Computed values

r2SCAN gives a (110) thin film of CoV (about 10 Å thick, with Fe for the outermost Co) (remark: doubtful) a N(E) within ~0.2 eV of EF of 0.814 states/eV per atom, a spin polarization ratio near the Fermi energy of 21.28 % and a largest local spin magnetic moment μ_spin of 1.874 Bohr magnetons.

PBEsol+SOC gives a Co₃Rh(311) slab in Pm-3m (4.3 Å film) a N(E) within ~0.2 eV of EF of 1.273 states/eV per atom, a largest local spin magnetic moment μ_spin of 1.908 Bohr magnetons and a magnitude of the largest atomic orbital magnetic moment of 0.107 Bohr magnetons.

r2SCAN+SOC gives the (100) surface of BaIrCu in C2/m (10.6 Å film) a N(E) within ~0.2 eV of EF of 0.522 states/eV per atom.

LDA predicts that an A15 Mo(001) slab (5.6 Å film) has a N(E) within ~0.2 eV of EF of 1.440 states/eV per atom.

PBEsol predicts that the (100) surface of TiRhCu2 in I4/mmm (7.1 Å film) has a N(E) within ~0.2 eV of EF of 0.658 states/eV per atom.

r2SCAN-L gives PtS₄Y₅ in I4/mmm a N(E) within ~0.2 eV of EF of 0.508 states/eV per atom.

HSE06 predicts that an AuPdSi₂Sr(100) slab in I-4m2 (4.3 Å film) (remark: doubtful) has a N(E) within ~0.2 eV of EF of 0.412 states/eV per atom.

PBEsol predicts that a (001) thin film of IrNb (about 10 Å thick) has a N(E) within ~0.2 eV of EF of 0.791 states/eV per atom.

r2SCAN predicts that a (100) thin film of GeLa₂Pd₂ (about 11 Å thick (on the ordered crystal's own axes), with Y for the outermost La) has a N(E) within ~0.2 eV of EF of 0.578 states/eV per atom.

r2SCAN predicts that the (100) surface of Ta6Ru5Rh in C2/m (18.7 Å film) has a N(E) within ~0.2 eV of EF of 0.747 states/eV per atom.

HISS predicts that the (100) surface of CaRh2GaSi in P4/nmm (4.1 Å film) has a N(E) within ~0.2 eV of EF of 0.477 states/eV per atom.

r2SCAN+SOC gives an Ir₃Ru(110) slab in P4/mmm (9.5 Å film) (remark: doubtful) a N(E) within ~0.2 eV of EF of 1.034 states/eV per atom.